DFT results

We ran r2SCAN with HSE06 band edges on Fe_Zn in cubic ordered Mg₀.₂₅Zn₀.₇₅Se (space group P4̄3m, #215) (ordered alloy) (remark: such peaks were too low in GaN; this method missed its lab check on levels) and found that its vertical emission energy for radiative electron capture by the +1 state is 1.45 eV.

When Ni on Ge's site in Ge4SeS3 (space group P-1) (an ordered alloy, on the 2i site with 3 S neighbours at a mean 2.44 Å) is calculated with r2SCAN+rVV10 with HSE06 band edges (remark: such peaks were too low in GaN; this method missed its lab check on levels), the vertical emission energy for radiative electron capture by the 0 state is 0.77 eV.

We ran r2SCAN+rVV10 with HSE06 band edges on Bᵢ in tetragonal ordered Mg₀.₅Zn₀.₅Se (space group P4̄m2, #115) (ordered alloy) (remark: a lower state may be missing; such peaks were too low in GaN) and found that its PL peak position for radiative hole capture by the 0 charge state is 1.10 eV.

We ran r2SCAN+rVV10 with HSE06 band edges on Ag_Al in tetragonal ordered AlSb₀.₅As₀.₅ (space group P4̄m2, #115) (ordered alloy) (remark: a charge may not be stable; such peaks were too low in GaN) and found that its PL peak position for radiative hole capture by the -2 charge state is 0.97 eV.

When Niᵢ in cristobalite-like germanium diselenide (space group I4̄2d, #122) is calculated with r2SCAN+rVV10 with HSE06 band edges (remark: a lower state may be missing; such peaks were too low in GaN), the PL peak position for radiative hole capture by the 0 charge state is 1.04 eV.

When Y_Al in magnesium aluminum oxide spinel is calculated with r2SCAN with HSE06 band edges + a polaron self-interaction correction (remark: such peaks were too low in GaN), the vertical emission energy for radiative electron capture by the +1 state is 5.11 eV.

When Re_Cd in sphalerite-type cadmium telluride is calculated with r2SCAN+rVV10 with HSE06 band edges + a polaron self-interaction correction (remark: such peaks were too low in GaN), the PL peak position for radiative hole capture by the 0 charge state is 1.03 eV.

We ran r2SCAN+rVV10 with HSE06 band edges on Zr_Ga in tetragonal ordered Ga₀.₅Al₀.₅Sb (space group P4̄m2, #115) (ordered alloy) (remark: such peaks were too low in GaN; this method missed its lab check on levels) and found that its PL peak position for radiative hole capture by the 0 charge state is 0.59 eV.

When Ni_Mg in cubic ordered Mg₀.₇₅Cd₀.₂₅Te (space group P4̄3m, #215) (ordered alloy) is calculated with r2SCAN+rVV10 with HSE06 band edges (remark: such peaks were too low in GaN; this method missed its lab check on levels), the PL peak position for radiative hole capture by the -1 charge state is 1.64 eV.

We ran r2SCAN with HSE06 band edges on Fe_Al in tetragonal ordered In₀.₅Al₀.₅P (space group P4̄m2, #115) (remark: such peaks were too low in GaN; this method missed its lab check on levels) and found that its vertical emission energy for radiative electron capture by the 0 state is 1.01 eV.

When Ba on Y's site in YAl3N4 (space group Cm) (an ordered alloy) is calculated with r2SCAN with HSE06 band edges (remark: such peaks were too low in GaN; this method missed its lab check on levels), the vertical emission energy for radiative electron capture by the 0 state is 1.53 eV.

We ran r2SCAN+rVV10 with HSE06 band edges on interstitial Ag in α-GeSe (space group Pnma) (remark: a lower state may be missing; such peaks were too low in GaN) and found that its PL peak position for radiative hole capture by the -1 charge state is 0.54 eV.